First-principles data

The Cd_Cu defect in CuCdGaS₃ (Cm) was studied in HSE, where its charge-state transition level (1+/0) referenced to the VBM equals 1.39 eV and its charge-state transition level (1+/0) under the CBM equals 0.02 eV.
Within r2SCAN with HSE06 band edges, the Al_Si defect in Cu₂CdSiSe₂S₂ (C2) is found to have a charge-state transition level (0/1−) referenced to the VBM of 0.10 eV and a charge-state transition level (0/1−) under the CBM of 1.77 eV.
Within HSE, the V_B defect in Ba₆SrZr(BO₃)₆ (R-3) is found to have a charge-state transition level (2+/1+) referenced to the VBM of 0.44 eV, a charge-state transition level (2+/1+) under the CBM of 5.44 eV, a charge-state transition level (1+/0) referenced to the VBM of 1.47 eV, a charge-state transition level (1+/0) under the CBM of 4.40 eV, a charge-state transition level (0/1−) referenced to the VBM of 2.44 eV and a charge-state transition level (0/1−) under the CBM of 3.44 eV.
The Eu_La defect in LaSiBO₅ stillwellite (P3₁) was studied in HSE, where its charge-state transition level (0/1−) referenced to the VBM equals 3.55 eV and its charge-state transition level (0/1−) under the CBM equals 3.63 eV.
The La_Sr defect in Sr₄SeS₃ (C2/m) (site multiplicity 4, Wyckoff letter i, coordinates 0.13, 0, 0.38) was studied in r2SCAN+rVV10 with HSE06 band edges, where its charge-state transition level (1+/0) referenced to the VBM equals 3.22 eV and its charge-state transition level (1+/0) under the CBM equals 0.05 eV.
Within r2SCAN+rVV10 with HSE06 band edges, the Br_Te defect in InSiTe₃ (P-31m) (remark: further charges may be stable) is found to have a charge-state transition level (1+/0) referenced to the VBM of 0.94 eV and a charge-state transition level (1+/0) under the CBM of 0.02 eV.
N on O's site in Pb2(SO4)F2 (C2/c) (site 8f at 0.09 0.36 0.29) was studied in HSE, where its charge-state transition level (1+/0) referenced to the VBM equals 0.67 eV, its charge-state transition level (1+/0) under the CBM equals 4.39 eV, its charge-state transition level (0/1−) referenced to the VBM equals 1.33 eV and its charge-state transition level (0/1−) under the CBM equals 3.72 eV.
The Hᵢ defect in Bi₆HfO₈(PO₄)₂ (C2) was studied in r2SCAN with HSE06 band edges, where its charge-state transition level (1+/1−) referenced to the VBM equals 3.46 eV and its charge-state transition level (1+/1−) under the CBM equals 0.65 eV.
The C_O defect in PbB₄O₇ (Pmn2₁) (4b site (0.22, 0.87, 0.32)) was studied in HSE (remark: further charges may be stable), where its charge-state transition level (1−/2−) referenced to the VBM equals 3.47 eV and its charge-state transition level (1−/2−) under the CBM equals 2.15 eV.
Within HSE, interstitial H in TlAlSiO4 (Pnma) is found to have a charge-state transition level (1+/1−) referenced to the VBM of 4.10 eV and a charge-state transition level (1+/1−) under the CBM of 0.72 eV.
The Sn_Ag defect in Ag₂SnTeS₂ (Imm2) was studied in r2SCAN+rVV10 with HSE06 band edges (remark: further charges may be stable), where its charge-state transition level (1+/0) referenced to the VBM equals 0.93 eV and its charge-state transition level (1+/0) under the CBM equals 0.01 eV.
Within HSE, the Mg_W defect in 2H-WSe₂ (remark: further charges may be stable) is found to have a charge-state transition level (0/1−) referenced to the VBM of 0.34 eV, a charge-state transition level (0/1−) under the CBM of 1.18 eV, a charge-state transition level (1−/2−) referenced to the VBM of 1.17 eV and a charge-state transition level (1−/2−) under the CBM of 0.35 eV.
The Al_Zn defect in SrZn₂O₃ (Immm) was studied in HSE, where its charge-state transition level (1+/0) referenced to the VBM equals 2.97 eV and its charge-state transition level (1+/0) under the CBM equals 0.01 eV.
Within DD-RSH-CAM, the V_O defect in high-temperature BaSiO₃ (crystallographic site 4a located at 0.24, 0.08, 0.9) (remark: further charges may be stable) is found to have a charge-state transition level (2+/0) referenced to the VBM of 5.44 eV, a charge-state transition level (2+/0) under the CBM of 3.17 eV, a charge-state transition level (0/1−) referenced to the VBM of 7.84 eV, a charge-state transition level (0/1−) under the CBM of 0.77 eV, a charge-state transition level (1−/2−) referenced to the VBM of 8.50 eV and a charge-state transition level (1−/2−) under the CBM of 0.12 eV.
Within HSE, the Sn_S defect in 4H-SnS₂ (crystallographic site 2a located at 0, 0, 0.12) (remark: further charges may be stable) is found to have a charge-state transition level (4+/2+) referenced to the VBM of 1.51 eV, a charge-state transition level (4+/2+) under the CBM of 0.64 eV, a charge-state transition level (2+/0) referenced to the VBM of 1.85 eV and a charge-state transition level (2+/0) under the CBM of 0.30 eV.
The Sb_Te defect in BaTe₃ (P-42₁m) (2c lattice site at (0, 0.5, 0.12) in reduced coordinates) was studied in r2SCAN+rVV10 with HSE06 band edges (remark: further charges may be stable), where its charge-state transition level (1+/1−) referenced to the VBM equals 0.55 eV and its charge-state transition level (1+/1−) under the CBM equals 0.95 eV.
Ga vacancy in ZnGa2SiAs4 (I-42m) was studied in r2SCAN with HSE06 band edges (remark: further charges may be stable), where its charge-state transition level (2+/1+) referenced to the VBM equals 0.18 eV, its charge-state transition level (2+/1+) under the CBM equals 1.50 eV, its charge-state transition level (1+/2−) referenced to the VBM equals 0.46 eV, its charge-state transition level (1+/2−) under the CBM equals 1.22 eV, its charge-state transition level (2−/3−) referenced to the VBM equals 0.81 eV and its charge-state transition level (2−/3−) under the CBM equals 0.87 eV.
The Ge_Sb defect in ZrRhSb (F-43m) was studied in r2SCAN with HSE06 band edges, where its charge-state transition level (0/1−) referenced to the VBM equals 0.03 eV and its charge-state transition level (0/1−) under the CBM equals 1.51 eV.
Within r2SCAN with HSE06 band edges, the V_Au defect in CuAuGa₂O₄ (P-6m2) is found to have a charge-state transition level (0/1−) referenced to the VBM of 0.06 eV and a charge-state transition level (0/1−) under the CBM of 1.43 eV.
Within HSE, the N_Se defect in Sb₄(P₂Se₆)₃ (P2₁/c) (Wyckoff position 4e at (0.13, 0.15, 0.06)) (remark: further charges may be stable) is found to have a charge-state transition level (0/1−) referenced to the VBM of 0.18 eV and a charge-state transition level (0/1−) under the CBM of 1.89 eV.
Within HSE, B_Si–Oᵢ in β-Si₃N₄ (remark: B_Si–O_i(+1) can rearrange into a lower defect; B_Si–O_i(0) can rearrange into a lower defect; B_Si–O_i can rearrange into a lower defect) is found to have a charge-state transition level (1+/0) referenced to the VBM of 0.38 eV and a charge-state transition level (1+/0) under the CBM of 5.40 eV.
Within HSE, S on F's site in YF3 (P63/m) (remark: further charges may be stable) is found to have a charge-state transition level (3+/2+) referenced to the VBM of 2.90 eV, a charge-state transition level (3+/2+) under the CBM of 7.53 eV, a charge-state transition level (2+/1+) referenced to the VBM of 3.42 eV, a charge-state transition level (2+/1+) under the CBM of 7.01 eV, a charge-state transition level (1+/0) referenced to the VBM of 4.10 eV and a charge-state transition level (1+/0) under the CBM of 6.33 eV.
Within r2SCAN with HSE06 band edges, Mg on Al's site in GaAl3N4 (Pmn21) (site 4b at 0.25 0.33 0.5) (remark: further charges may be stable) is found to have a charge-state transition level (0/1−) referenced to the VBM of 0.91 eV and a charge-state transition level (0/1−) under the CBM of 4.05 eV.
The Al_Si defect in MgSiAsP (I2₁2₁2₁) was studied in r2SCAN with HSE06 band edges, where its charge-state transition level (0/1−) referenced to the VBM equals 0.05 eV and its charge-state transition level (0/1−) under the CBM equals 1.84 eV.
Within HSE, the In_Cd defect in Cd₃O₂S (Cc) (crystallographic site 4a located at 0, 0.08, 0) (remark: further charges may be stable) is found to have a charge-state transition level (1+/0) referenced to the VBM of 1.13 eV and a charge-state transition level (1+/0) under the CBM of 0.01 eV.
N_O–Si_Hf in o-HfO₂ (Pca2₁) was studied in r²SCAN (remark: N_O–Si_Hf(+4) has rearranged away from the named sites), where its charge-state transition level (4+/3+) referenced to the VBM equals 0.69 eV.
Within HSE, the V_Se defect in Ag₂CdSiSe₄ (I-42m) is found to have a charge-state transition level (2+/0) referenced to the VBM of 0.44 eV, a charge-state transition level (2+/0) under the CBM of 0.96 eV, a charge-state transition level (0/1−) referenced to the VBM of 1.10 eV and a charge-state transition level (0/1−) under the CBM of 0.30 eV.
F on S's site in SrS3 (Aea2) (site 8b at 0.14 0.17 0.64) was studied in HSE (remark: further charges may be stable), where its charge-state transition level (0/1−) referenced to the VBM equals 0.09 eV and its charge-state transition level (0/1−) under the CBM equals 1.93 eV.
Within DD-RSH-CAM, the Zn_S defect in MgZn₂S₃ (Imm2) (crystallographic site 4d, (x, y, z) = (0, 0.17, 0.26)) (remark: further charges may be stable) is found to have a charge-state transition level (2+/1+) referenced to the VBM of 2.55 eV, a charge-state transition level (2+/1+) under the CBM of 1.97 eV, a charge-state transition level (1+/0) referenced to the VBM of 2.85 eV, a charge-state transition level (1+/0) under the CBM of 1.67 eV, a charge-state transition level (0/1−) referenced to the VBM of 3.93 eV and a charge-state transition level (0/1−) under the CBM of 0.59 eV.
Ga on Ca's site in CaGaO(BO3) (Ccc2) was studied in HSE, where its charge-state transition level (1+/1−) referenced to the VBM equals 4.12 eV and its charge-state transition level (1+/1−) under the CBM equals 1.74 eV.
The N_Te defect in Li₈N₂Te (I4₁md) was studied in r2SCAN with HSE06 band edges, where its charge-state transition level (1+/0) referenced to the VBM equals 0.50 eV, its charge-state transition level (1+/0) under the CBM equals 2.89 eV, its charge-state transition level (0/1−) referenced to the VBM equals 0.79 eV and its charge-state transition level (0/1−) under the CBM equals 2.60 eV.
Ge on B's site in PrBO3 (Pnma) was studied in HSE (remark: 4f levels left out), where its charge-state transition level (1+/1−) referenced to the VBM equals 3.53 eV and its charge-state transition level (1+/1−) under the CBM equals 2.81 eV.